Computed values

Ti2AlN (titanium aluminum nitride) [P6_3/mmc, No. 194], Zn incorporated on the Al sublattice, 12.5% Zn doping
functional: PBEsol
density of states within about 0.4 eV of the Fermi level: 0.448 states/eV per atom

SnPtSe4 (tin platinum selenide) [P2/m, No. 10]
functional: rev-vdW-DF2
density of states within about 0.4 eV of the Fermi level: 0.145 states/eV per atom

Be10HfZr [P6/mmm]
functional: r2SCAN+SOC
density of states within about 0.4 eV of the Fermi level: 0.223 states/eV per atom

ordered HfSe1.5Te0.5 [P3m1, No. 156]
functional: vdW-DF2
density of states within about 0.4 eV of the Fermi level: 0.160 states/eV per atom

Li2CuO2 (lithium copper oxide) [Immm, No. 71], neutral vacant Cu site, 25-atom supercell
functional: PBE
remark: doubtful
density of states within about 0.4 eV of the Fermi level: 0.278 states/eV per atom

Hf2CSn MAX phase
functional: rSCAN
density of states within about 0.4 eV of the Fermi level: 0.336 states/eV per atom

Mo2GaC MAX phase, neutral vacant Mo site, 32-atom supercell
functional: r2SCAN
density of states within about 0.4 eV of the Fermi level: 0.507 states/eV per atom

IrPt4 [I4/m], Ga substituting for Pt, 25% Ga
functional: PBEsol
density of states within about 0.4 eV of the Fermi level: 0.970 states/eV per atom

ordered Zr0.25Ti0.75Si2 [C222, No. 21], neutral Si on the Ti site (site 2 of 2), 24-atom supercell
functional: LDA
density of states within about 0.4 eV of the Fermi level: 0.429 states/eV per atom

K2RuMoO6 (potassium ruthenium molybdenum oxide) [P4/mmm, No. 123], Ga incorporated on the Ru sublattice, 1 out of 4
functional: r2SCAN
density of states within about 0.4 eV of the Fermi level: 0.304 states/eV per atom

intermetallic Tc2Al [I4/mmm, No. 139], neutral H at an interstitial site, 27-atom supercell
functional: r2SCAN
density of states within about 0.4 eV of the Fermi level: 0.441 states/eV per atom

Si4C [I-4m2, No. 119], Sb incorporated on the Si sublattice (site 5 of 5), 12.5% Sb doping
functional: AM05
density of states within about 0.4 eV of the Fermi level: 0.214 states/eV per atom

hollandite-type KIr4O8 [I4/m, No. 87], F incorporated on the O sublattice (site 2 of 2), 12.5% F doping
functional: PBE
density of states within about 0.4 eV of the Fermi level: 0.464 states/eV per atom

intermetallic AgCuAl6 [Pmmm, No. 47], Ni incorporated on the Cu sublattice, 1 out of 4
functional: vdW-DF
remark: doubtful
density of states within about 0.4 eV of the Fermi level: 0.321 states/eV per atom

CsRbW4O12 [F-43m]
functional: PBE
density of states within about 0.4 eV of the Fermi level: 0.502 states/eV per atom

TiMoTe3Se, sheet
functional: LDA
density of states within about 0.4 eV of the Fermi level: 0.657 states/eV per atom

intermetallic Mg3Sc [Pm-3m, No. 221], Pb incorporated on the Mg sublattice, 1 out of 24
functional: r2SCAN+SOC
density of states within about 0.4 eV of the Fermi level: 0.747 states/eV per atom

TaNbCN [R3m, No. 160]
functional: PBE
density of states within about 0.4 eV of the Fermi level: 0.312 states/eV per atom

intermetallic RuCuAl4 [I422, No. 97]
functional: PBE
density of states within about 0.4 eV of the Fermi level: 0.483 states/eV per atom

Ga4Al3Zn [Cm]
functional: PBE
density of states within about 0.4 eV of the Fermi level: 0.249 states/eV per atom
energy of mixing from GaAl and GaZn in the Aem2 structure: -2.688 meV/atom

TaMoN2 [P3], In substituting for Mo (site 2 of 3), 1 in 9
functional: PBEsol
density of states within about 0.4 eV of the Fermi level: 0.427 states/eV per atom

Sn2GeC [P-4m2, No. 115]
functional: PBE
density of states within about 0.4 eV of the Fermi level: 0.197 states/eV per atom
highest zone-centre vibration of the computed cell: 451.1 cm⁻¹
energy of mixing from SnGe and SnC in the F-43m structure: 232.4 meV/atom

Y2Pt2SiTe [R3m], neutral Pt-on-Te antisite, 24-atom cell
functional: PBEsol
density of states within about 0.4 eV of the Fermi level: 0.335 states/eV per atom

InGaSbBi [R3m, No. 160]
functional: RPBE
remark: doubtful
density of states within about 0.4 eV of the Fermi level: 0.127 states/eV per atom

TaW2Si6 (tantalum tungsten silicide) [C2/m, No. 12], Sc incorporated on the Ta sublattice, 1 out of 5
functional: r2SCAN
density of states within about 0.4 eV of the Fermi level: 0.199 states/eV per atom

Ti2WN3 (titanium tungsten nitride) [C2/m, No. 12]
functional: PBEsol
density of states within about 0.4 eV of the Fermi level: 0.468 states/eV per atom

HfZr4N5 [R-3m], Sn substituting for Zr (site 1 of 2), 8.33% Sn
functional: r2SCAN
density of states within about 0.4 eV of the Fermi level: 0.301 states/eV per atom

ordered TiTa0.5Nb0.5SiGe [Pmm2, No. 25]
functional: PW91
density of states within about 0.4 eV of the Fermi level: 0.507 states/eV per atom

TaNbW2Se8 [P-6m2], neutral Se vacancy (site 4 of 4), 36-atom cell
functional: LAK
density of states within about 0.4 eV of the Fermi level: 0.388 states/eV per atom

MoSiC2 [P6_3mc, No. 186], P incorporated on the C sublattice (3-fold site), 25% P doping
functional: r2SCAN
density of states within about 0.4 eV of the Fermi level: 0.525 states/eV per atom

Hf3Zr2N5 [C2/m]
functional: LDA (VWN)
density of states within about 0.4 eV of the Fermi level: 0.311 states/eV per atom

NbSi3C4 [P3m1], N substituting for C (site 2 of 4), 1 in 16
functional: LAK
density of states within about 0.4 eV of the Fermi level: 0.181 states/eV per atom